Simulation summary

Calculations on RbPuSe4 (P4/nbm) with HSE06 yield a computed minimum direct energy gap of 1.83 eV.
Calculations on triclinic HgVO3 (P-1) with HSE06 yield a computed minimum direct energy gap of 3.04 eV, a computed fundamental gap including spin–orbit effects of 2.76 eV and a computed smallest direct gap including spin–orbit coupling (SOC) of 3.03 eV.
With HSE06, we obtain for monoclinic NaUO(PO4) (C2/c) a computed minimum direct energy gap of 3.54 eV.
With r²SCAN+rVV10, we obtain for triclinic C18H26K2N2O4S4 (P-1) a computed minimum direct energy gap of 2.98 eV.